Simulation summary

- vapor-phase ligand metathesis of SiH(CH₃)₃ with SiCl(CH₃)₃ giving SiHCl(CH₃)₂ and Si(CH₃)₄: ωB97X-D3(BJ) Si-Cl distance (new bond, first product) 2.07 Å, Mayer's bond order for the new silicon-chlorine bond in the first-listed product 1.10, partial atomic charge (Hirshfeld) on Si in product 1 0.37 e, Si-C distance (new bond, second product) 1.88 Å, Mayer bond index for the Si-C bond formed in the second product 1.12, Hirshfeld (stockholder) charge on the second product's Si atom 0.39 e